Simulation summary

Task: estimate the DFT (PBEsol) result for the band of the antisymmetric deformation of CH3 bonded to C (mixed with the scissor of CH2 bonded to C and N; 4 modes per cell) at the reacting site after the step O-H* + O-Hf(NEtMe)3* → (O)2Hf(NEtMe)2* + HNEtMe (earlier: Hf(NEtMe)4 binds at O-H and loses NEtMe as HNEtMe) on amorphous SiO₂ slab bearing 4.1 OH per square nanometer of surface (computational cell 1.5 nm² in area) (remark: not checked against measurements; one small patch, and a learned potential made the glass; the product may have lower forms).
Answer: IR band intensity per simulation cell (electric field along the surface normal) 5.8 km/mol

Q: What does DFT (PBEsol) give for the band of the bend of SiH bonded to Si (mixed with the bend of SiH bonded to three Si; one mode per cell) at the reacting site after the step SiH3* → SiH* + H2(g) (at two bonded surface atoms (Si-SiH3 and Si-H)) on otherwise H-covered Si(110) (1.3 nm² cell) (remark: not checked against measurements; the product may have lower forms)?
A: The IR band intensity per simulation cell (electric field along the surface normal) is 0.0 km/mol.